First-principles data

an isolated pair of neutral He and O atoms (lowest electronic state found) was studied in scalar-relativistic r2SCAN, where its HOMO eigenvalue at an interatomic distance of 0.25 Å equals -11.47 eV, its HOMO eigenvalue at an interatomic distance of 0.3 Å equals -11.17 eV, its HOMO eigenvalue at an interatomic distance of 0.35 Å equals -10.89 eV, its HOMO eigenvalue at an interatomic distance of 0.4 Å equals -10.61 eV, its HOMO eigenvalue at an interatomic distance of 0.45 Å equals -10.33 eV and its HOMO eigenvalue at an interatomic distance of 0.5 Å equals -10.06 eV.
Within DFT-LDA, polar orthorhombic (Pca21) HfO2 with Bi on 12.5% of the cation sites and compensating vacancies on 3.12% of the O sites (stress-free, one quasi-random Hf28Bi4O62 cell, uniform polarization reversal with oxygen crossing the cation planes, through Pbcm) (remark: not checked against measurements) is found to have a barrier height for polarization switching of 164.8 meV per formula unit, a ΔE(reversed − initial), same dopant site occupancy of 25.3 meV per formula unit and a P_s along c (ΔP/2) of 71.0 μC/cm².
gaseous ZnFCl (name: chlorofluorozinc) was studied in ωB97M-V//ωB97X-D3(BJ), where its chlorine 3p content of the orbital vacated by vertical electron removal equals 94 % and its root-mean-square radius of the orbital emptied on vertical ionisation equals 1.3 angstrom.
The reaction Si-H* + aniline → Si-NHPh* + H2 on 4H-SiC(0001), with one H on each top Si atom (0.98 nm² cell, gas at 10 Pa) was studied in transition-state theory on ωB97M-V//r2SCAN+rVV10 (remark: not checked against measurements; on the hexagonally stacked one of this polytype's two terraces), where its log10 of the desorption rate constant of the gaseous product in s⁻¹ at 250 °C equals 12.1.
Within rev-vdW-DF2, the reaction H2O* + I* → HI* + OH* on Al/Ni-terminated NiAl(110) (remark: not checked against measurements) is found to have a reaction energy for separately adsorbed reactants and products of 1.07 eV.
Within r2SCAN + a Boltzmann size-effect model, TiPt8 (space group I4/mmm) (averaged over orientations, single crystal with fully diffuse surfaces) (remark: not checked against measurements; its bulk resistivity comes from a calculation that missed its lab check) is found to have a 295 K resistivity of a square nanowire, 5 nm × 5 nm cross-section of 28.5 μΩ-cm, a 295 K resistivity of a square nanowire, 10 nm × 10 nm cross-section of 20.4 μΩ-cm, a 295 K resistivity of a square nanowire, 20 nm × 20 nm cross-section of 16.2 μΩ-cm and a 295 K resistivity of a square nanowire, 50 nm × 50 nm cross-section of 13.8 μΩ-cm.
Within r2SCAN meta-GGA, a Zn atom (bonded to 4 O; 3.66 Å from the defect) at an O vacancy holding one H (charge +1; as H on metal; the missing O was bonded to 3 In and 1 Zn; nearest metals Zn at 1.9 Å, In at 2.1 Å, In at 2.5 Å, In at 2.6 Å and Zn at 3.5 Å) in a-InGaZnO (In:Ga:Zn = 2:1:1) (remark: such values missed their lab check; a learned potential made the glass) is found to have a nuclear quadrupole coupling constant C_Q of ⁶⁷Zn of -9.0 MHz and a η (EFG) of 0.54.
Within r2SCAN meta-GGA, a copper atom occupying a zirconium lattice site (Cu_{Zr}) in monoclinic ZrO2 (lowest-energy configuration for each charge state) (remark: the supercell may bias an open shell's anisotropy; not checked against measurements) is found to have a rate of change of the formation energy with equibiaxial tensile strain in (001), charge -2, Fermi level at the top of the valence band of -99 meV/% and a ∂E_form/∂ε for [100] uniaxial loading with free lateral relaxation, tensile strain positive, charge -2, Fermi energy at the VBM of -58 meV/%.
Within DD-r2SCAN, a lithium atom occupying an aluminum lattice site (Li_{Al}) in w-AlN (lowest-energy configuration for each charge state) (remark: not checked against measurements) is found to have a lowest principal value of the force dipole tensor at defect charge q = -2, Fermi level at the top of the valence band (positive when it dilates the crystal) of -8.2 eV, a second-largest principal value of the elastic dipole tensor P_ij at q = -2 with the Fermi level at the valence band edge (positive sign for expansion) of 13.8 eV and an elastic dipole tensor, max. principal value (q = -2, E_F at VBM, > 0 for expansion) of 13.8 eV.
The boron-vacancy pair (B_{Ge}–V_{Ge}) in alpha-Ge (at the measured lattice, charge 0, spin 1/2, about Cs symmetry, nucleus: Ge with 4 Ge at 2.45 to 2.46 Å, 6.26 Å from the atom with the most spin, mean of 2 alike) was studied in r2SCAN on HSE06 geometries (remark: sensitive to the k-mesh; rough, as it's sensitive to the k-mesh; the isotropic part lacks core polarization), where its ⁷³Ge Fermi contact hyperfine interaction equals -8.27 MHz and its ⁷³Ge axial hyperfine parameter b (defined by A∥ = a + 2b) equals -1.04 MHz.
gaseous Mo(HCOO)(OH)I2 was studied in r2SCAN-D4//ωB97X-D3(BJ) (remark: the singlet is spin-contaminated, so the true gap may be twice this), where its energy of the singlet state with respect to the triplet state equals 40.6 kJ mol⁻¹.
Within HISS, self-trapped holes (a peroxide at charge +2) in amorphous In-Ga-Zn oxide (In:Ga:Zn = 1:4:1) (on atoms within a few Å of an O site at the top of the valence band, originally bonded to Ga at 1.90 Å, Zn at 1.91 Å, Zn at 1.98 Å, Fermi level at the conduction band minimum, against the perfect film) (remark: a learned potential made the glass; not checked against measurements, and a related check on crystals missed; one site in one model; includes a lasting rearrangement of the glass) is found to have an energy of formation for charge state +2 of 5.54 eV.